{"formula": "trigonal Y3Pd2Zn intermetallic", "sg": "P-3m1", "case": "Vac_Y^0 center (next to 4 Pd and 4 Zn), 36-atom cell, from the pure elements", "xc": "HSE06 hybrid DFT", "remark": "doubtful: it includes the strain energy of another functional's geometry", "formation enthalpy [eV]": 1.99}
{"formula": "Mn8CN", "sg": "Fm-3m", "xc": "DFT (PBEsol)", "remark": "doubtful", "V/N [Å^3/atom]": 10.2}
{"formula": "tetragonal Ce2CuO4 (cerium copper oxide)", "sg": "I4/mmm", "xc": "DFT (PBEsol)", "theoretical band-gap energy [eV]": 0.00}
{"formula": "trigonal Hf4 S1 Se6 Te1", "sg": "P3m1", "case": "Vac_Hf^0 center (site 2 of 4), 36-atom cell, from the pure elements", "xc": "rVV10", "formation enthalpy [eV]": 6.88}
{"formula": "tetragonal SrPb2SnTe4 (strontium lead tin telluride)", "sg": "P4/mmm", "xc": "DFT (PBEsol)", "V/N [Å^3/atom]": 33.7}
{"formula": "tetragonal Cd1 S1 Te2 Zn2", "sg": "I-4m2", "xc": "DFT (PBEsol)", "B0 [GPa]": 53}
{"formula": "Na2TlSbI6", "sg": "R3", "case": "neutral Na vacancy (site 1 of 2), 30-atom cell, from the pure elements", "xc": "optPBE-vdW", "remark": "doubtful: it includes the strain energy of another functional's geometry", "formation enthalpy [eV]": 3.28}
{"formula": "fergusonite YNbO4", "sg": "C2/c", "case": "As substituting for Nb, 1 in 4", "xc": "DFT (PBEsol)", "energy of substitution [eV]": 4.87}
{"formula": "tetragonal As1 Cu1 Pd1 Sb1 Sr1", "sg": "P4/nmm", "xc": "DFT (PBEsol)", "remark": "without LO-TO splitting", "ω_max(Γ) [cm^-1]": 202}
{"formula": "orthorhombic Ge3 Si3 Sn2", "sg": "Amm2", "case": "Vac_Sn^0 center, 32-atom cell, from the pure elements", "xc": "DFT (PBEsol)", "formation enthalpy [eV]": 1.84}
{"formula": "monoclinic Al1 As3 In6 P4", "sg": "Cm", "case": "Al_As^0 center (site 1 of 3), 42-atom cell", "xc": "HSE06 hybrid DFT", "remark": "doubtful: the moment doesn't fit the electron count, so bands are partly filled on this k-mesh", "theoretical occupied-unoccupied gap [eV]": 0.000, "total magnetic moment per cell [μ_B]": 0.500, "largest atomic spin magnetic moment [μ_B]": 0.056}
{"formula": "orthorhombic As2 In8 P5 Sb1", "sg": "Amm2", "case": "Vac_P^0 center (site 1 of 2), 32-atom cell", "xc": "r2SCAN+rVV10", "theoretical occupied-unoccupied gap [eV]": 0.000}
{"formula": "tetragonal KNa2VSe4 (potassium sodium vanadium selenide)", "sg": "I-42m", "case": "(100) surface, 3.7 Å film", "xc": "DFT (PBEsol)", "electron affinity χ [eV]": 4.07}
{"formula": "rhombohedral Ca1 F6 Si1", "sg": "R-3", "case": "O_i^0 center, 32-atom cell", "xc": "HSE06 hybrid DFT", "theoretical widest band gap in the vicinity of the Fermi level [eV]": 6.713, "theoretical occupied-unoccupied gap [eV]": 6.713}
{"formula": "monoclinic Ag2In3 intermetallic", "sg": "C2/m", "xc": "DFT (PBEsol)", "remark": "without LO-TO splitting", "ω_max(Γ) [cm^-1]": 137}
{"formula": "NbCu2", "sg": "I4/mmm", "case": "(110) surface, 9.6 Å film", "xc": "HSE06 hybrid DFT", "remark": "doubtful: it includes the strain energy of another functional's geometry", "surface formation energy [J m-2]": 1.92}
{"formula": "MgRuIrGe", "sg": "F-43m", "case": "neutral Ru-on-Ir antisite, 32-atom cell", "xc": "r2SCAN meta-GGA", "average nearest-neighbor outward relaxation at the defect site [Å]": -0.023, "max. displacement of host atoms [Å]": 0.037}
{"formula": "orthorhombic Ba2CuGa7 intermetallic", "sg": "Cmm2", "case": "Al_Ga center (site 2 of 5), 1 in 21", "xc": "HSE06 hybrid DFT", "remark": "doubtful", "DOS within ~0.4 eV of EF [states/eV per atom]": 0.295}
{"formula": "monoclinic MoReS4 (molybdenum rhenium sulfide)", "sg": "Pc", "case": "2D slab, 1 layer", "xc": "r2SCAN+D3(BJ)", "DOS within ~0.2 eV of EF [states/eV per atom]": 0.567}
{"formula": "TaMo3", "sg": "Fm-3m", "case": "(110) surface, 6.7 Å film", "xc": "DFT (PBEsol)", "DOS within ~0.2 eV of EF [states/eV per atom]": 1.081}
{"formula": "RhCoCuAl3", "sg": "Amm2", "xc": "r2SCAN meta-GGA", "V/N [Å^3/atom]": 12.5}
{"formula": "tetragonal YB4 (yttrium boride)", "sg": "P4/mbm", "case": "Lu_Y center, 1 in 8", "xc": "r2SCAN meta-GGA", "lattice constant a [Å]": 7.092, "cell length c [Å]": 4.011, "mean distance between the dopant and its 18 nearest neighbours [Å]": 2.806, "change in average atomic volume [%]": -0.471}
{"formula": "tetragonal Ge2 Si1 Sn1", "sg": "P-4m2", "case": "Bi_Ge center (next to 4 Si), 1 in 16", "xc": "r2SCAN meta-GGA", "lattice constant a [Å]": 4.169, "cell length c [Å]": 11.74, "mean distance between the dopant and its 4 nearest neighbours [Å]": 2.710, "change in average atomic volume [%]": 2.806}
{"formula": "tetragonal MnFeCo2 intermetallic", "sg": "P4/mmm", "case": "Zn_Fe center, 1 in 8", "xc": "r2SCAN meta-GGA", "energy of substitution [eV]": 0.93}